Calculated properties

With r2SCANh, we obtain for orthorhombic Ca23PdSn4O32 (Cmmm) a density of 3.92 g/cm³ and an energy above competing phases of 32 meV/atom.

With r2SCAN+rVV10, we obtain for Rb2(SeH)I (P21/m) a bulk modulus of 12 GPa.

With r²SCAN, we obtain for Mg2GeSiN4 (Pmn21) an energy of formation of -1.00 eV/atom.

Calculations on monoclinic InNb3O9 (P2_1) with PBE0 yield a band gap by PBE0 of 5.05 eV.

Calculations on CaNd5Mg3 (P63/mcm) with r²SCAN yield a density of 4.77 g/cm³, an energy above competing phases of 71 meV/atom and a states at Fermi level of 1.18 per eV per atom.

With r²SCAN, we obtain for a neutral O vacancy in SrRuO4 (I41/a) a change of the net moment by a vacancy of 0.00 μB.

With r²SCAN, we obtain for tetragonal NaGaTe2 (I-42d) a density of 4.25 g/cm³, an energy above competing phases of 5 meV/atom and a cohesive energy of 2.83 eV/atom.

Calculations on monoclinic GaHf6N3(30-1) (P2_1/m) with LDA yield a surface energy of 1.97 J/m2.

Calculations on tetragonal Ag3BiTe4(110) (I-42m) with r2SCAN+rVV10 yield a surface energy of 0.26 J/m2.

Calculations on ZrWO4 (I41/amd) with HSE06 yield a calculated least direct gap of 2.74 eV and a calculated band gap with spin-orbit coupling of 2.64 eV.

With r²SCAN, we obtain for orthorhombic TiIrSi(100) (Pnma) a surface energy of 2.38 J/m2.

With r2SCAN+rVV10, we obtain for orthorhombic GdRhTe(110) (Pnma) a work function of 3.66 eV.

Calculations on H_i in orthorhombic Sn(SCN)F (Pnma) with the study of a defect (r2SCAN+rVV10, against HSE06's band edges) yield a defect's formation energy in mid-gap, under the growth that favours it of 1.75 eV.

With r2SCANh, we obtain for ZnAl2O4 spinel (Fd-3m) a net moment of 0.00 μB/atom.

With r2SCAN+rVV10, we obtain for Al_i in tetragonal Pb3SnTe4 (P4/mmm) a volume that one added Al atom takes up of 32.1 Å³ and a change of the cell's net moment with one Al atom added of 0.00 μB.

Calculations on Bi24NbSb7Te48 (P1) with r2SCAN+rVV10 yield an energy of formation of -0.18 eV/atom.